DFT results

r2SCAN gives gallium incorporated on the silicon sublattice (GaSi) (4-fold site) in Sr₂Pd₄CuSi₃ in P-4m2 (1 in 12) a lattice constant a of 4.302 Å, a lattice constant c of 10.02 Å, a mean distance from the doped site to its 4 nearest neighbours of 2.626 Å and a change in volume per atom of 0.408 %.

HSE06 predicts that the (100) surface of CrB-type NbB in Cmcm (6.6 Å film) has a work function of 4.05 eV. In the lab, NbB (Cmcm) shows a work function of 3.61 eV (298 K).